{"compound": "amorphous indium gallium oxide (1:5 In:Ga) with one O replaced by F", "system": "in place of an O atom that was bonded to four Ga atoms at 1.89, 1.93, 2.06 and 2.28 Å", "method": "DFT-r2SCAN", "remark": "a learned potential made the glass; not checked against measurements; one site in one model; includes a lasting rearrangement of the glass", "Fermi level, counted upwards from the conduction band minimum, at which the ion takes two electrons and parts into a neutral O vacancy and a distant ion (charge +1) [eV]": 0.76}
{"compound": "F on O's site in amorphous In-Ga-Zn oxide (In:Ga:Zn = 2:3:1)", "system": "at an O site originally bonded to Ga at 1.84 Å, Ga at 1.87 Å, In at 2.07 Å", "method": "DFT-r2SCAN", "remark": "a learned potential made the glass; not checked against measurements; one site in one model", "Fermi level, counted upwards from the conduction band minimum, at which the ion takes two electrons and parts into a neutral O vacancy and a distant ion (charge +1) [eV]": 0.30}